Calculated properties

crystal & space group & system & functional & remark & result \\
\hline
Rh & Fm-3m & randomly placed Ti atoms on Rh sites, 12.0 per 100 lattice sites, atoms at rest, averaged over directions & PBEsol + Kubo-Greenwood & - & residual resistivity 34.9 μΩ cm; residual resistivity per defect concentration 2.9 μΩ cm per % of sites \\
F-covered monoclinic HfO2(-111), 18.3 F atoms/nm² & - & ligand transfer F* + B(OCH3)3 → OCH3* + BF(OCH3)2, which hands OCH3 to a top Hf atom (originally bonded to 5 F and 3 O), 1.31 nm² cell & rev-vdW-DF2//r2SCAN+rVV10 & r2SCAN+rVV10 missed its lab check on barriers; a higher saddle may lie on the way; the barrier may be largely the molecule's release from another site; the starting site has a lower form; the surface is metastable, as it has a lower form & activation barrier (from the adsorbed state) 0.84 eV; transition-state energy (relative to the separated reactants) 0.20 eV \\
amorphous SiO2 on amorphous InGaZnO4 (model 2) & - & O atom (bonded to 1 O at 1.44 Å, 1 Ga at 1.92 Å and 1 In at 2.34 Å; 3.2 Å from the defect's centre; 2.3 Å into the amorphous InGaZnO4 from the interface) at a Ga vacancy with added H (charge 0; 1.3 Å into the amorphous InGaZnO4 from the interface) in a stack & HSE06 ΔSCF & atoms' shifts narrowly missed their lab check; one small model of the interface; includes a wider rearrangement of the stack; atoms move off their sites & core-level O 1s binding-energy shift (relative to the mean line inside the amorphous InGaZnO4 without the defect) 1.59 eV \\
Al2O3/Al0.25Ga0.75N(0001) interface with a nearby aluminum vacancy & - & 3.4 Å into the Al0.25Ga0.75N from interface 1, the Ga face, (0001), of Al0.25Ga0.75N against Al2O3, at a site bonded to 4 N & HSE06 & one site in one model; this method missed its lab check & transition level above valence band of Al0.25Ga0.75N (0/-1) 1.39 eV; transition level below conduction band of Al0.25Ga0.75N (0/-1) 2.33 eV; transition level above valence band of amorphous Al2O3 (0/-1) 1.60 eV; transition level below conduction band of amorphous Al2O3 (0/-1) 3.84 eV; transition level above valence band of Al0.25Ga0.75N (-1/-2) 1.87 eV; transition level below conduction band of Al0.25Ga0.75N (-1/-2) 1.84 eV \\
thermal ALD of CoSi2 on Co/Si-terminated CoSi2(110) using Co2(CO)8 and then SiH2Cl2 & - & doses: 10 Pa for 2 s then 100 Pa for 10 s, with 5 s purges & a mean-field microkinetic model on optB88-vdW//rev-vdW-DF2 (worse than guessing on published processes) & this model missed its lab check; growth from the precursor alone may be false; the model has no sink for the precursor's carbon, so any that stays limits growth; some by-products' volatility is assumed; saturation is unsure, as dense layers rebuild the surface; unlimited, CVD-like growth from an endless supply of gas, off the film's composition, with solid C favoured & net Co growth per cycle (300 °C) 21 atoms/nm²; net Si growth per cycle (300 °C) 1.1 atoms/nm²; net Co growth per cycle (400 °C) 240 atoms/nm²; net Si growth per cycle (400 °C) 11 atoms/nm² \\
amorphous In-Ga-Zn oxide (In:Ga:Zn = 3:1:1) & - & H atom (neighbours Zn at 1.63 Å (which has 3 O), In at 1.87 Å (5 O), In at 2.29 Å (5 O); nearest O at 2.44 and 2.55 Å) at interstitial H (charge -1; as H on metal; nearest metals Zn at 1.6 Å, In at 1.9 Å, In at 2.3 Å, Zn at 3.0 Å and Zn at 3.5 Å) & HSE06 on r2SCAN geometries & such values missed their lab check, which had only other elements; a learned potential made the glass; usually not the lowest form at this charge & quadrupole coupling C_Q of ²H 0.068 MHz; field-gradient asymmetry η 0.54 \\
excess Ni atom in non-crystalline ZnSnO3 & - & charge +3, Fermi level at mid-gap, mean over cells' lowest sites & PBEsol on r2SCAN geometries & not checked against measurements; a learned potential made the glass; charge or spin leaves the guest in some cells; this method may prefer other sites & solution energy (against bulk Ni) -0.27 eV; solution energy (against a free Ni atom) -5.73 eV \\
(111) face of bare iridium & - & ordered monolayer of the alkyne C20H38 (R-C≡CH → RCC* + ½ H2, R = octadecyl), 4.49 molecules per nm², 2 per cell & optB88-vdW on rev-vdW-DF2 geometries & this kind of calculation missed its lab check; such changes were mostly too negative; noisy by about 0.05 eV & change in work function on coating -2.17 eV \\
the reaction Cu(hfac)2* → Cu(CF3C(O)CC(CF3)O)(hfac)* + H* on Al-terminated θ-CuAl2(001) precovered with 10.9 H per nm² & - & 1.83 nm² cell, hfac: hexafluoroacetylacetonate & harmonic transition-state theory on RPBE//rev-vdW-DF2 & the surface itself rearranges; the layer rearranges into a higher form than its reference, and a lower one may exist; it may split as it lands; the barrier may be too high, as the path starts above the reactants' lowest state; a lower path, on which other bonds change too, may exist; may be too fast, as any rise to the separated fragments isn't counted; further bonds break past the saddle & log10 of the forward rate constant in s⁻¹ (200 °C) -19.8; log10 of the forward rate constant in s⁻¹ (300 °C) -13.8; log10 of the forward rate constant in s⁻¹ (400 °C) -9.6 \\
In-Zn-O in the amorphous phase (In:Zn at. ratio 1:2) & - & O atom (bonded to 2 In and 2 Zn at 1.93 to 2.30 Å) (the higher in coupling of 2 such), defect-free, quenched sample 4 & HSE06 on r2SCAN geometries & such values missed their lab check; a learned potential made the glass & quadrupole coupling C_Q of ¹⁷O 3.52 MHz \\
the aqueous cleavage of the Si-O bond of Si(OH)2F-OSiH3 (a cluster model of SiO2) by F⁻ & - & 1 further explicit water, etchant at 1 mol/L, associative path & B3LYP-D4/C-PCM & this method missed its lab check; with so few waters the barrier may be far off & Gibbs energy rise at 25 °C (between the two points that set ωB97M-V's barrier) 57.5 kJ/mol \\
gaseous CFBrI & - & name: bromofluoroiodomethyl radical & G0W0@ωB97X-D3(BJ)//ωB97X-D3(BJ) & not checked against measurements & binding energy of occupied level 1 (counted from the highest, with levels of like energy grouped) 8.8 eV; binding energy of occupied level 2 (counted from the highest, with levels of like energy grouped) 10.4 eV; binding energy of occupied level 3 (counted from the highest, with levels of like energy grouped) 10.8 eV; binding energy of occupied level 4 (counted from the highest, with levels of like energy grouped) 11.7 eV; binding energy of occupied level 5 (counted from the highest, with levels of like energy grouped) 11.9 eV; binding energy of occupied level 6 (counted from the highest, with levels of like energy grouped) 12.7 eV \\
GaN & - & iron-calcium pair (Fe(Ga)–Ca(Ga)), in its lowest form at each charge & HSE06 & not checked against measurements & transition level above valence band (+1/0) 0.08 eV; pressure coefficient of the transition level's height above the valence band (+1/0) -6 meV/GPa; pressure coefficient of the transition level's depth below the conduction band (+1/0) 44 meV/GPa \\
gaseous FeCl3 & - & name: iron trichloride & binary-encounter-Bethe (BEB) theory on G0W0 levels//ωB97X-D3(BJ) & not checked against measurements & total electron-impact ionization cross section at 12 eV 0.0482 Å²; total electron-impact ionization cross section at 15 eV 1.61 Å²; total electron-impact ionization cross section at 20 eV 4.72 Å²; total electron-impact ionization cross section at 30 eV 8.85 Å²; total electron-impact ionization cross section at 50 eV 12.3 Å²; total electron-impact ionization cross section at 70 eV 13.0 Å² \\
TaB2 & P6/mmm, No. 191 & nickel at an interstitial site & PBEsol on r2SCAN geometries & not checked against measurements; it pushes an atom of B off its site & solution energy (against bulk Ni) 4.31 eV \\
solid Fe(C5F5)(C5H5) (C5F5 has SMILES Fc1c(F)c(F)[c-](F)c1F) & - & molecular crystal, space group P21/m, 2 formula units per primitive cell & PBE0-D4//rev-vdW-DF2 & the same calculation in rev-vdW-DF2 missed its lab check on differences between like compounds & static sublimation energy (no vibrations) 67.6 kJ/mol; sublimation enthalpy at 298 K 62.4 kJ/mol; D4 dispersion part of the static sublimation energy 71.5 kJ/mol \\